Formula, Symmetry, Theory, Volume per atom [Å^3/atom]
Si2H5Cl3, P-1, r2SCAN+D4, 18.3
silver nickel chloride (Ag7Ni2Cl11), No. 12, r2SCAN+U, 21.5
LuHfO3F, No. 7, hybrid DFT (HSE06), 12.0
rubidium copper fluoride (Rb3Cu4F12), No. 107, DFT (r2SCAN), 13.7